Simulation summary

one HF molecule on free-standing monolayer h-BN with a six-atom hole (one ring) whose 6 rim atoms each carry one H; RPBE-D3(0) on r2SCAN+rVV10 geometries (remark: r2SCAN+rVV10 missed its lab check on the few such cases measured); E_ads (physisorption, negative = bound) -0.280 eV
AlCl3 on NH2/H-terminated AlN(10-10), one NH2 per top Al and one H per top N, 1.08 intact molecules per nm²; HSE06-D3//r2SCAN+rVV10 (remark: not checked against measurements); adsorption energy per half Al2Cl6 molecule consumed, free Al2Cl6 as reference -1.96 eV